Relaxed structures from a DFT study of these cases:
- H2 adsorbed on a full inhibitor layer of acetylacetone (enol) (bound by Hacac → C5H7O2* + H*; 2.6 per nm²) on bare C54-TiSi2(001)
- the reaction C5H7O2* + H2 → Hacac + H* at a full inhibitor layer of acetylacetone (enol) (bound by Hacac → C5H7O2* + H*; 2.6 per nm²) on bare C54-TiSi2(001)

They can include metastable forms and reference structures, such as a clean host or a free molecule. Learned potentials proposed many of the starting structures, and made any amorphous part.

A slab (C20H32O8Si64Ti32), relaxed in r2SCAN+rVV10 with the first 48 atoms held:
156
Lattice="12.5473 0 0 -1.763 12.492 0 0 0 27.5" pbc="T T F"
Si 4.962 0.254 6
Ti 2.242 0.781 6
Si 12.07 1.307 6
Si 9.447 1.816 6
Ti 6.727 2.342 6
Si 4.008 2.869 6
Si 1.384 3.377 6
Ti 11.212 3.904 6
Si 8.493 4.43 6
Si 5.869 4.939 6
Ti 3.15 5.465 6
Si 0.43 5.992 6
Si 10.354 6.5 6
Ti 7.634 7.027 6
Si 4.915 7.553 6
Si 2.292 8.062 6
Ti -0.428 8.588 6
Si 9.4 9.115 6
Si 6.776 9.623 6
Ti 4.057 10.15 6
Si 1.338 10.676 6
Si -1.286 11.184 6
Ti 8.542 11.711 6
Si 5.822 12.238 6
Ti 0 0 8.127
Si 9.828 0.527 8.127
Si 7.204 1.035 8.127
Ti 4.485 1.562 8.127
Si 1.765 2.088 8.127
Si 11.689 2.596 8.127
Ti 8.97 3.123 8.127
Si 6.25 3.65 8.127
Si 3.627 4.158 8.127
Ti 0.907 4.684 8.127
Si 10.735 5.211 8.127
Si 8.112 5.719 8.127
Ti 5.392 6.246 8.127
Si 2.673 6.773 8.127
Si 0.049 7.281 8.127
Ti 9.877 7.808 8.127
Si 7.158 8.334 8.127
Si 4.534 8.842 8.127
Ti 1.815 9.369 8.127
Si -0.905 9.896 8.127
Si 9.019 10.404 8.127
Ti 6.299 10.931 8.127
Si 3.58 11.457 8.127
Si 0.956 11.965 8.127
Si 3.615 0.459 10.23
Si 5.364 2.682 10.22
Si 0.023 3.59 10.235
Si 1.793 5.788 10.215
Ti 3.596 7.804 10.219
Si 10.771 8.905 10.219
Si 5.406 9.812 10.21
Ti 6.282 0.003 10.295
Si 0.922 1.029 10.273
Si 8.042 2.105 10.276
Ti 2.703 3.131 10.31
Si 9.889 4.149 10.303
Ti 7.185 4.683 10.259
Si 4.447 5.263 10.341
Ti 11.639 6.254 10.31
Si 8.928 6.787 10.286
Si 6.342 7.261 10.29
Si 0.877 8.331 10.291
Si 2.773 10.362 10.303
Ti 0.038 10.922 10.338
Si 9.831 11.499 10.291
Si 7.228 11.943 10.306
Ti 10.744 1.56 10.425
Ti 8.077 9.388 10.403
Si 5.774 1.544 12.232
Si 3.224 1.595 12.25
Si 2.221 4.665 12.235
Si 11.161 7.781 12.249
Si 5.087 10.985 12.193
Si 7.819 3.378 12.341
Si -0.406 4.731 12.25
Si -0.582 12.337 12.332
Si 6.773 5.911 12.417
Si 4.026 6.636 12.436
Si 3.104 9.038 12.396
Ti 8.329 0.739 12.499
Ti 0.663 2.405 12.516
Ti 4.883 3.915 12.536
Ti 9.518 5.551 12.508
Ti 1.257 6.997 12.518
Si 8.537 7.993 12.516
Ti 5.843 8.532 12.486
Si 0.57 9.606 12.543
Ti 10.326 10.171 12.499
Ti 2.454 11.753 12.499
Si 11.11 0.172 12.631
Si 10.338 2.928 12.62
Si 7.587 10.781 12.661
H 6.17 5.015 13.601
O 7.542 8.37 13.943
H 0.466 10.01 14.006
H 11.148 0.528 14.103
H 10.438 2.669 14.1
O 7.698 0.632 14.344
O 4.007 3.694 14.307
O 10.187 5.811 14.337
O 0.538 6.837 14.323
O 10.241 10.124 14.345
O 3.084 12.024 14.33
O 1.201 2.694 14.369
H 5.149 9.33 14.38
C 7.363 9.768 14.434
C 5.947 9.762 15.013
H 5.607 10.774 15.235
C 4.882 0.126 15.464
C 7.308 0.941 15.519
C 1.289 3.192 15.543
C 3.703 3.997 15.507
C 10.306 6.257 15.527
C 0.202 7.034 15.539
C 9.602 10.31 15.478
H 2.869 0.749 15.583
C 8.266 10.139 15.555
H 11.818 3.753 15.839
H 5.061 5.598 15.817
H 8.687 2.512 15.873
H 8.343 6.935 15.897
H 1.692 8.49 15.949
H 5.941 9.164 15.931
C 6.014 0.732 16.029
C 2.444 3.77 16.089
C 11.483 6.785 16.088
C 3.572 0.166 16.19
C 0.026 3.144 16.348
H 5.678 4.025 16.291
C 4.785 4.658 16.307
H 8.593 5.235 16.274
C 9.049 6.226 16.344
H 1.398 11.648 16.259
H 9.225 0.942 16.429
C 8.351 1.597 16.373
H 12.188 2.121 16.359
H 2.121 6.855 16.427
C 1.298 7.578 16.408
H -1.552 11.644 16.36
H 7.796 10.32 16.518
C 10.476 10.716 16.619
H -1.304 9.955 16.787
H 5.861 1.118 17.029
H 2.344 4.105 17.113
H 11.389 7.061 17.131
H 3.644 0.613 17.18
H 4.492 4.855 17.337
H 7.996 1.828 17.376
H 0.159 3.509 17.364
H 9.215 6.49 17.387
H 0.971 7.784 17.425
H 9.905 10.863 17.535

A slab (C20H34O8Si64Ti32), relaxed in r2SCAN+rVV10 with the first 48 atoms held:
158
Lattice="12.5473 0 0 -1.763 12.492 0 0 0 27.5" pbc="T T F"
Si 4.962 0.254 6
Ti 2.242 0.781 6
Si 12.07 1.307 6
Si 9.447 1.816 6
Ti 6.727 2.342 6
Si 4.008 2.869 6
Si 1.384 3.377 6
Ti 11.212 3.904 6
Si 8.493 4.43 6
Si 5.869 4.939 6
Ti 3.15 5.465 6
Si 0.43 5.992 6
Si 10.354 6.5 6
Ti 7.634 7.027 6
Si 4.915 7.553 6
Si 2.292 8.062 6
Ti -0.428 8.588 6
Si 9.4 9.115 6
Si 6.776 9.623 6
Ti 4.057 10.15 6
Si 1.338 10.676 6
Si -1.286 11.184 6
Ti 8.542 11.711 6
Si 5.822 12.238 6
Ti 0 0 8.127
Si 9.828 0.527 8.127
Si 7.204 1.035 8.127
Ti 4.485 1.562 8.127
Si 1.765 2.088 8.127
Si 11.689 2.596 8.127
Ti 8.97 3.123 8.127
Si 6.25 3.65 8.127
Si 3.627 4.158 8.127
Ti 0.907 4.684 8.127
Si 10.735 5.211 8.127
Si 8.112 5.719 8.127
Ti 5.392 6.246 8.127
Si 2.673 6.773 8.127
Si 0.049 7.281 8.127
Ti 9.877 7.808 8.127
Si 7.158 8.334 8.127
Si 4.534 8.842 8.127
Ti 1.815 9.369 8.127
Si -0.905 9.896 8.127
Si 9.019 10.404 8.127
Ti 6.299 10.931 8.127
Si 3.58 11.457 8.127
Si 0.956 11.965 8.127
Si 3.614 0.459 10.231
Si 5.365 2.682 10.22
Si 0.024 3.589 10.235
Si 1.793 5.789 10.215
Ti 3.597 7.804 10.219
Si 10.771 8.907 10.219
Si 5.406 9.813 10.21
Ti 6.281 0.003 10.296
Si 0.921 1.029 10.273
Si 8.042 2.105 10.277
Ti 2.703 3.131 10.31
Si 9.89 4.148 10.303
Ti 7.185 4.683 10.258
Si 4.447 5.263 10.341
Ti 11.64 6.253 10.311
Si 8.929 6.787 10.286
Si 6.342 7.262 10.289
Si 0.876 8.331 10.291
Si 2.772 10.361 10.304
Ti 0.037 10.922 10.337
Si 9.831 11.499 10.291
Si 7.228 11.943 10.306
Ti 10.744 1.56 10.425
Ti 8.077 9.388 10.403
Si 5.773 1.544 12.233
Si 2.222 4.666 12.234
Si 11.161 7.782 12.249
Si 5.088 10.985 12.193
Si 3.224 1.595 12.25
Si 7.816 3.378 12.342
Si -0.407 4.73 12.25
Si -0.581 12.337 12.332
Si 6.774 5.912 12.415
Si 4.025 6.636 12.437
Si 3.104 9.037 12.396
Ti 8.329 0.739 12.5
Ti 0.666 2.406 12.518
Ti 4.886 3.917 12.537
Ti 9.518 5.551 12.507
Ti 1.257 6.998 12.516
Si 8.538 7.993 12.516
Ti 5.844 8.531 12.485
Si 0.57 9.607 12.541
Ti 10.326 10.172 12.499
Ti 2.451 11.752 12.498
Si 11.11 0.172 12.632
Si 10.336 2.927 12.621
Si 7.588 10.78 12.663
H 6.171 5.018 13.599
O 7.542 8.369 13.943
H 0.468 10.014 14.004
H 11.146 0.529 14.103
H 10.435 2.67 14.101
O 7.698 0.631 14.345
O 4.009 3.7 14.308
O 10.185 5.81 14.336
O 0.534 6.838 14.32
O 10.242 10.123 14.345
O 3.084 12.017 14.329
O 1.203 2.699 14.371
H 5.15 9.335 14.381
C 7.365 9.766 14.435
C 5.951 9.758 15.017
H 5.614 10.769 15.248
C 4.879 0.125 15.461
C 7.306 0.936 15.52
C 1.288 3.207 15.542
C 3.7 4.018 15.503
C 10.307 6.249 15.529
C 0.198 7.039 15.535
C 9.604 10.309 15.478
H 2.88 0.791 15.581
C 8.269 10.136 15.556
H 11.816 3.764 15.828
H 5.027 5.646 15.809
H 8.691 2.5 15.88
H 8.344 6.919 15.911
H 1.646 8.534 15.945
H 5.944 9.152 15.93
C 6.011 0.728 16.028
C 2.441 3.792 16.085
C 11.483 6.78 16.088
C 3.566 0.178 16.179
H 1.368 11.668 16.223
C 0.025 3.161 16.344
H 5.681 4.084 16.27
C 4.776 4.698 16.297
H 8.598 5.216 16.272
C 9.053 6.207 16.349
H 9.22 0.928 16.439
C 8.348 1.587 16.379
H 12.189 2.137 16.364
H 2.136 6.91 16.395
C 1.289 7.604 16.397
H -1.546 11.646 16.35
H 7.8 10.315 16.52
C 10.48 10.721 16.617
H -1.302 9.96 16.791
H 5.856 1.114 17.028
H 2.338 4.139 17.105
H 11.391 7.053 17.132
H 3.641 0.6 17.179
H 4.487 4.886 17.329
H 3.742 10.331 17.264
H 7.99 1.82 17.38
H 0.154 3.536 17.358
H 9.221 6.462 17.394
H 0.97 7.789 17.421
H 9.908 10.877 17.531
H 3.421 9.917 17.792

A slab (C20H34O8Si64Ti32), relaxed in r2SCAN+rVV10 with the first 48 atoms held:
158
Lattice="12.5473 0 0 -1.763 12.492 0 0 0 27.5" pbc="T T F"
Si 4.962 0.254 6
Ti 2.242 0.781 6
Si 12.07 1.307 6
Si 9.447 1.816 6
Ti 6.727 2.342 6
Si 4.008 2.869 6
Si 1.384 3.377 6
Ti 11.212 3.904 6
Si 8.493 4.43 6
Si 5.869 4.939 6
Ti 3.15 5.465 6
Si 0.43 5.992 6
Si 10.354 6.5 6
Ti 7.634 7.027 6
Si 4.915 7.553 6
Si 2.292 8.062 6
Ti -0.428 8.588 6
Si 9.4 9.115 6
Si 6.776 9.623 6
Ti 4.057 10.15 6
Si 1.338 10.676 6
Si -1.286 11.184 6
Ti 8.542 11.711 6
Si 5.822 12.238 6
Ti 0 0 8.127
Si 9.828 0.527 8.127
Si 7.204 1.035 8.127
Ti 4.485 1.562 8.127
Si 1.765 2.088 8.127
Si 11.689 2.596 8.127
Ti 8.97 3.123 8.127
Si 6.25 3.65 8.127
Si 3.627 4.158 8.127
Ti 0.907 4.684 8.127
Si 10.735 5.211 8.127
Si 8.112 5.719 8.127
Ti 5.392 6.246 8.127
Si 2.673 6.773 8.127
Si 0.049 7.281 8.127
Ti 9.877 7.808 8.127
Si 7.158 8.334 8.127
Si 4.534 8.842 8.127
Ti 1.815 9.369 8.127
Si -0.905 9.896 8.127
Si 9.019 10.404 8.127
Ti 6.299 10.931 8.127
Si 3.58 11.457 8.127
Si 0.956 11.965 8.127
Si 3.615 0.459 10.23
Si 5.365 2.681 10.22
Si 0.023 3.591 10.234
Si 1.793 5.789 10.215
Ti 3.596 7.804 10.219
Si 10.771 8.907 10.219
Si 5.406 9.812 10.21
Ti 6.282 0.002 10.295
Si 0.923 1.028 10.274
Si 8.043 2.104 10.276
Ti 2.703 3.131 10.31
Si 9.891 4.148 10.302
Ti 7.185 4.682 10.259
Si 4.447 5.261 10.339
Ti 11.639 6.254 10.31
Si 8.928 6.788 10.286
Si 6.341 7.261 10.289
Si 0.876 8.331 10.291
Si 2.772 10.363 10.304
Ti 0.038 10.922 10.339
Si 9.831 11.499 10.292
Si 7.229 11.943 10.306
Ti 10.745 1.56 10.426
Ti 8.077 9.388 10.403
Si 5.775 1.541 12.232
Si -0.408 4.732 12.25
Si 2.221 4.665 12.235
Si 11.161 7.781 12.248
Si 5.09 10.985 12.192
Si 3.222 1.593 12.251
Si 7.819 3.376 12.341
Si -0.582 12.337 12.334
Si 6.768 5.909 12.416
Si 4.028 6.632 12.435
Si 3.104 9.038 12.395
Ti 8.332 0.74 12.499
Ti 0.664 2.409 12.514
Ti 4.885 3.912 12.536
Ti 9.516 5.551 12.505
Ti 1.257 6.996 12.517
Si 8.537 7.992 12.514
Ti 5.842 8.53 12.486
Si 0.573 9.608 12.544
Ti 10.326 10.172 12.5
Ti 2.456 11.754 12.5
Si 11.113 0.172 12.635
Si 10.34 2.929 12.623
Si 7.588 10.778 12.665
H 6.171 5.011 13.601
O 7.537 8.364 13.938
H 0.468 10.01 14.007
H 11.14 0.526 14.107
H 10.439 2.673 14.104
O 7.698 0.631 14.341
O 4.017 3.68 14.304
O 10.184 5.807 14.33
O 0.539 6.826 14.321
O 10.241 10.119 14.346
O 3.087 12.016 14.327
O 1.207 2.691 14.363
H 5.147 9.342 14.374
C 7.364 9.761 14.436
C 5.949 9.756 15.015
H 5.615 10.767 15.252
C 4.902 0.067 15.486
C 7.322 0.903 15.53
C 3.743 3.902 15.528
C 10.314 6.22 15.531
C 0.216 6.977 15.548
C 9.606 10.282 15.483
C 1.321 3.121 15.561
C 8.269 10.114 15.561
H 2.882 0.652 15.684
H 8.697 2.471 15.917
H 11.874 3.715 15.948
H 5.161 5.436 15.914
H 8.37 6.929 15.936
H 5.937 9.145 15.924
H 1.726 8.399 16.008
C 6.037 0.665 16.053
C 2.491 3.655 16.118
C 11.5 6.719 16.099
C 3.609 0.051 16.242
H 8.577 5.209 16.241
H 12.201 2.031 16.314
H 5.724 3.816 16.287
H 1.451 11.524 16.271
H 9.253 0.886 16.409
C 8.373 1.537 16.389
C 0.071 3.039 16.384
C 4.856 4.479 16.351
C 9.059 6.184 16.35
H 2.141 6.739 16.406
C 1.327 7.471 16.428
H -1.55 11.598 16.402
H 7.804 10.274 16.529
C 10.484 10.659 16.632
H -1.291 9.896 16.772
H 5.899 1.01 17.069
H 2.415 3.926 17.164
H 11.418 6.959 17.151
H 3.699 0.448 17.252
H 8.035 1.731 17.405
H 0.235 3.31 17.425
H 4.581 4.624 17.394
H 9.234 6.402 17.403
H 1.013 7.634 17.457
H 9.917 10.773 17.555
H 11.046 1.389 18.809
H 10.801 0.695 18.904

A slab (C20H32O8Si64Ti32), relaxed in r2SCAN+rVV10 with the first 48 atoms held:
156
Lattice="12.5473 0 0 -1.763 12.492 0 0 0 27.5" pbc="T T F"
Si 4.962 0.254 6
Ti 2.242 0.781 6
Si 12.07 1.307 6
Si 9.447 1.816 6
Ti 6.727 2.342 6
Si 4.008 2.869 6
Si 1.384 3.377 6
Ti 11.212 3.904 6
Si 8.493 4.43 6
Si 5.869 4.939 6
Ti 3.15 5.465 6
Si 0.43 5.992 6
Si 10.354 6.5 6
Ti 7.634 7.027 6
Si 4.915 7.553 6
Si 2.292 8.062 6
Ti -0.428 8.588 6
Si 9.4 9.115 6
Si 6.776 9.623 6
Ti 4.057 10.15 6
Si 1.338 10.676 6
Si -1.286 11.184 6
Ti 8.542 11.711 6
Si 5.822 12.238 6
Ti 0 0 8.127
Si 9.828 0.527 8.127
Si 7.204 1.035 8.127
Ti 4.485 1.562 8.127
Si 1.765 2.088 8.127
Si 11.689 2.596 8.127
Ti 8.97 3.123 8.127
Si 6.25 3.65 8.127
Si 3.627 4.158 8.127
Ti 0.907 4.684 8.127
Si 10.735 5.211 8.127
Si 8.112 5.719 8.127
Ti 5.392 6.246 8.127
Si 2.673 6.773 8.127
Si 0.049 7.281 8.127
Ti 9.877 7.808 8.127
Si 7.158 8.334 8.127
Si 4.534 8.842 8.127
Ti 1.815 9.369 8.127
Si -0.905 9.896 8.127
Si 9.019 10.404 8.127
Ti 6.299 10.931 8.127
Si 3.58 11.457 8.127
Si 0.956 11.965 8.127
Si 3.615 0.459 10.23
Si 5.365 2.681 10.22
Si 0.023 3.59 10.234
Si 1.794 5.789 10.215
Ti 3.596 7.804 10.22
Si 10.771 8.907 10.219
Si 5.406 9.812 10.21
Ti 6.282 0.002 10.295
Si 0.923 1.028 10.274
Si 8.043 2.104 10.276
Ti 2.703 3.131 10.31
Si 9.891 4.148 10.303
Ti 7.185 4.682 10.259
Si 4.446 5.262 10.34
Ti 11.639 6.254 10.31
Si 8.928 6.788 10.286
Si 6.341 7.261 10.289
Si 0.876 8.331 10.291
Si 2.772 10.362 10.304
Ti 0.038 10.922 10.338
Si 9.831 11.498 10.292
Si 7.229 11.943 10.306
Ti 10.745 1.559 10.426
Ti 8.077 9.388 10.403
Si 5.775 1.541 12.232
Si 3.223 1.593 12.25
Si 2.221 4.666 12.235
Si 11.16 7.781 12.248
Si 5.089 10.985 12.192
Si 7.817 3.376 12.341
Si -0.408 4.731 12.25
Si -0.58 12.337 12.334
Si 6.769 5.91 12.416
Si 4.027 6.634 12.437
Si 3.104 9.038 12.397
Ti 8.332 0.74 12.499
Ti 0.665 2.408 12.515
Ti 4.886 3.912 12.535
Ti 9.516 5.551 12.506
Ti 1.258 6.997 12.517
Si 8.537 7.993 12.514
Ti 5.842 8.531 12.486
Si 0.572 9.608 12.543
Ti 10.326 10.172 12.5
Ti 2.455 11.753 12.499
Si 11.113 0.172 12.634
Si 10.339 2.928 12.623
Si 7.588 10.779 12.663
H 6.171 5.013 13.601
O 7.539 8.365 13.94
H 0.465 10.008 14.007
H 11.142 0.526 14.106
H 10.438 2.671 14.104
O 7.699 0.631 14.343
O 4.017 3.681 14.304
O 10.185 5.809 14.332
O 0.539 6.829 14.321
O 10.239 10.118 14.346
O 3.086 12.018 14.326
O 1.206 2.691 14.364
H 5.146 9.335 14.376
C 7.362 9.764 14.434
C 5.947 9.757 15.014
H 5.61 10.767 15.245
C 4.9 0.074 15.483
C 7.32 0.906 15.53
C 3.739 3.912 15.526
C 10.313 6.229 15.53
C 0.214 6.989 15.546
C 9.602 10.294 15.481
C 1.316 3.132 15.559
C 8.266 10.125 15.558
H 2.881 0.669 15.671
H 8.705 2.467 15.911
H 11.869 3.73 15.934
H 5.153 5.451 15.905
H 8.367 6.94 15.933
H 5.938 9.15 15.926
H 1.719 8.418 15.995
C 6.035 0.671 16.05
C 2.486 3.67 16.115
C 11.497 6.733 16.097
C 3.603 0.066 16.234
H 8.575 5.221 16.241
H 12.193 2.05 16.317
H 5.719 3.834 16.289
C 4.849 4.496 16.348
C 9.057 6.196 16.349
H 1.441 11.541 16.264
H 9.245 0.883 16.424
C 8.371 1.541 16.391
C 0.064 3.058 16.379
H 2.138 6.763 16.408
C 1.322 7.493 16.423
H -1.541 11.611 16.373
H 7.798 10.296 16.523
C 10.479 10.686 16.625
H -1.307 9.917 16.788
H 5.894 1.021 17.065
H 11.412 6.981 17.148
H 3.691 0.466 17.243
H 2.407 3.949 17.158
H 8.025 1.748 17.401
H 0.224 3.339 17.418
H 4.572 4.647 17.389
H 9.231 6.415 17.401
H 1.007 7.664 17.451
H 9.909 10.83 17.542

A slab (C20H32O8Si64Ti32), relaxed in r2SCAN+rVV10 with the first 48 atoms held:
156
Lattice="12.5473 0 0 -1.763 12.492 0 0 0 27.5" pbc="T T F"
Si 4.962 0.254 6
Ti 2.242 0.781 6
Si 12.07 1.307 6
Si 9.447 1.816 6
Ti 6.727 2.342 6
Si 4.008 2.869 6
Si 1.384 3.377 6
Ti 11.212 3.904 6
Si 8.493 4.43 6
Si 5.869 4.939 6
Ti 3.15 5.465 6
Si 0.43 5.992 6
Si 10.354 6.5 6
Ti 7.634 7.027 6
Si 4.915 7.553 6
Si 2.292 8.062 6
Ti -0.428 8.588 6
Si 9.4 9.115 6
Si 6.776 9.623 6
Ti 4.057 10.15 6
Si 1.338 10.676 6
Si -1.286 11.184 6
Ti 8.542 11.711 6
Si 5.822 12.238 6
Ti 0 0 8.127
Si 9.828 0.527 8.127
Si 7.204 1.035 8.127
Ti 4.485 1.562 8.127
Si 1.765 2.088 8.127
Si 11.689 2.596 8.127
Ti 8.97 3.123 8.127
Si 6.25 3.65 8.127
Si 3.627 4.158 8.127
Ti 0.907 4.684 8.127
Si 10.735 5.211 8.127
Si 8.112 5.719 8.127
Ti 5.392 6.246 8.127
Si 2.673 6.773 8.127
Si 0.049 7.281 8.127
Ti 9.877 7.808 8.127
Si 7.158 8.334 8.127
Si 4.534 8.842 8.127
Ti 1.815 9.369 8.127
Si -0.905 9.896 8.127
Si 9.019 10.404 8.127
Ti 6.299 10.931 8.127
Si 3.58 11.457 8.127
Si 0.956 11.965 8.127
Si 3.612 0.452 10.236
Si 5.366 2.674 10.224
Si 0.026 3.592 10.234
Si 1.794 5.795 10.22
Ti 3.614 7.794 10.21
Si 10.779 8.908 10.225
Si 5.4 9.813 10.213
Si 0.918 1.041 10.267
Si 8.042 2.096 10.276
Ti 2.706 3.131 10.317
Si 9.892 4.146 10.303
Ti 7.188 4.681 10.262
Si 4.448 5.254 10.34
Ti 11.639 6.254 10.316
Si 8.931 6.789 10.285
Si 6.345 7.26 10.288
Si 0.885 8.321 10.271
Si 2.765 10.346 10.325
Ti 0.029 10.93 10.292
Si 9.835 11.491 10.296
Si 7.238 11.939 10.307
Ti 4.518 12.48 10.306
Ti 10.747 1.555 10.425
Ti 8.079 9.386 10.409
Si 5.783 1.536 12.245
Si 2.214 4.677 12.243
Si 5.114 10.987 12.207
Si 3.238 1.596 12.256
Si 7.825 3.373 12.341
Si -0.409 4.727 12.252
Si 11.087 7.749 12.256
Si -0.545 12.348 12.318
Si 6.765 5.91 12.421
Si 4.024 6.616 12.437
Si 3.159 8.971 12.408
Si 0.624 9.63 12.406
Ti 8.348 0.74 12.502
Ti 0.666 2.413 12.516
Ti 4.881 3.903 12.542
Ti 9.513 5.538 12.509
Ti 1.261 7.04 12.525
Si 8.524 7.987 12.521
Ti 5.844 8.524 12.484
Ti 10.395 10.176 12.507
Ti 2.352 11.7 12.548
Si 11.131 0.168 12.629
Si 10.339 2.916 12.62
Si 7.625 10.78 12.676
H 6.174 5.006 13.605
H 1.071 10.609 13.622
O 7.563 8.374 13.956
H 11.189 0.529 14.099
H 10.44 2.663 14.101
O 3.995 3.704 14.318
O 10.17 5.779 14.346
O 0.505 6.827 14.323
O 3.231 12.08 14.303
O 7.786 0.65 14.36
O 1.201 2.685 14.373
H 5.206 9.388 14.41
O 10.333 10.131 14.358
C 7.42 9.778 14.45
C 6.012 9.793 15.048
H 5.694 10.808 15.287
C 4.981 0.176 15.437
H 3.01 0.931 15.485
C 1.266 3.218 15.534
C 3.667 4.059 15.497
C 10.287 6.219 15.538
C 0.169 7.031 15.537
C 9.681 10.299 15.487
C 7.412 0.924 15.55
C 8.344 10.125 15.563
H 5.009 5.683 15.75
H 11.785 3.753 15.8
H 8.85 2.432 15.949
H 8.318 6.867 15.925
H 1.541 8.593 15.955
H 6.004 9.184 15.958
C 3.643 0.281 16.1
C 6.116 0.734 16.052
C 2.403 3.835 16.072
C 11.457 6.764 16.095
H 1.398 11.791 16.111
C -0.003 3.166 16.327
H 5.622 4.144 16.328
C 4.726 4.771 16.286
H 8.59 5.164 16.277
H 2.13 6.988 16.349
C 8.48 1.515 16.42
H 12.174 2.137 16.355
C 9.034 6.159 16.359
C 1.247 7.632 16.391
H -1.486 11.629 16.397
H 9.328 0.825 16.453
H 7.887 10.289 16.535
C 10.547 10.694 16.64
H -1.23 9.935 16.802
H 3.696 0.689 17.108
H 5.958 1.102 17.058
H 2.285 4.206 17.082
H 11.364 7.041 17.137
H 0.114 3.553 17.338
H 4.405 5.023 17.294
H 8.135 1.726 17.431
H 9.201 6.411 17.405
H 0.943 7.775 17.426
H 9.97 10.824 17.555
